First-principles data

r2SCAN+rVV10 run on silica(101) (P41212) on yttrium oxyfluoride (0001) (R-3m) finished: work of separation = 2.08 J/m², shortest distance across = 1.59 Å, interface dipole = 2.37 eV
r2SCAN+rVV10 run on Ba2Nb5O9(001) (P4/mmm) on YGe3(001) (Cmcm) finished: work of separation = 1.23 J/m², shortest distance across = 2.43 Å, contact potential = -1.20 eV
r2SCAN+rVV10 run on triiron silicide (100) (Fm-3m) on AlInN2(100) (Pmc21) [wurtzite (11-20)] (remark: this method failed a lab check: work of separation) finished: work of separation = 2.77 J/m²
r2SCAN+rVV10 run on rhodium silicide (100) (P213) on yttrium tantalate (11-1) (P2/c) (remark: this method failed a lab check: work of separation) finished: work of separation = 0.945 J/m²
r2SCAN+rVV10 run on terbium phosphate (100) (I41/amd) on nickel chloride (0001) (R-3m) finished: work of separation = 0.298 J/m², shortest distance across = 3.09 Å, interface dipole = 0.200 eV
r2SCAN+rVV10 run on yttrium dititanate (110) (Fd-3m) on Cu2SiS3(010) (Cc) finished: work of separation = 0.990 J/m², shortest distance across = 1.62 Å, interface dipole = -1.80 eV
r2SCAN+rVV10 run on Cc Cu2SnS3(010) on Fd-3m Ge(110) finished: work of separation = 1.77 J/m², shortest distance across = 2.35 Å, interface dipole = 0.498 eV
r2SCAN+rVV10 run on Ca3SiO(110) (Pnma) on zinc oxide (0001)A (P63mc) finished: work of separation = 2.24 J/m², shortest distance across = 2.22 Å, interface dipole = -0.983 eV
r2SCAN+rVV10 run on zinc oxide (10-10) (P63mc) on HZO(101) (P-1) [baddeleyite (-101)] finished: work of separation = 1.82 J/m², shortest distance across = 2.00 Å, interface dipole = -0.420 eV
r2SCAN+rVV10 run on cadmium selenide (10-10) (P63mc) on boron phosphide (100) (F-43m) finished: work of separation = 1.27 J/m², shortest distance across = 1.97 Å, interface dipole = 0.346 eV
r2SCAN+rVV10 run on HoHg(100) (Pm-3m) on scandium monoselenide (100) (Fm-3m) finished: work of separation = 1.49 J/m², shortest distance across = 2.80 Å, contact potential = 0.366 eV
r2SCAN+rVV10 run on germanium(100) (Fd-3m) on Ba2PdF6(100) (Cmce) finished: work of separation = 0.839 J/m², shortest distance across = 1.92 Å, interface dipole = 0.835 eV
r2SCAN+rVV10 run on nickel subsulfide (10-11) (R32) on titanium nitride (100) (Fm-3m) finished: work of separation = 1.28 J/m², shortest distance across = 1.88 Å, contact potential = 1.89 eV
r2SCAN+rVV10 run on I4/mmm KrF2(101) on R-3c Al2O3(01-12) finished: work of separation = 1.07 J/m², shortest distance across = 1.69 Å, interface dipole = 1.12 eV
r2SCAN+rVV10 run on magnesium scandium sulfide (100) (Fd-3m) on dicalcium germanide (001) (Pnma), fit 2 finished: work of separation = 1.81 J/m², shortest distance across = 2.61 Å, interface dipole = 2.18 eV
r2SCAN+rVV10 run on holmium arsenide (100) (Fm-3m) on calcium sulfide (100) (Fm-3m) (remark: this method failed a lab check: work of separation) finished: work of separation = 1.46 J/m²